formula & system & theory & remark & CTL (+1/0) relative to the o-Hf$_{0.5}$Zr$_{0.5}$O$_{2}$ VBM [eV] \\
\hline
complex of one oxygen vacancy and 2 hydrogen atoms near the interface of orthorhombic-phase Hf$_{0.5}$Zr$_{0.5}$O$_{2}$(100) on amorphous SiO$_{2}$ & located 1.8 Å inside the orthorhombic Hf$_{0.5}$Zr$_{0.5}$O$_{2}$ layer from interface 1 & HISS & one site in one model; a metastable level in HSE06; the same calculation in HSE06 missed its lab check & 2.33 \\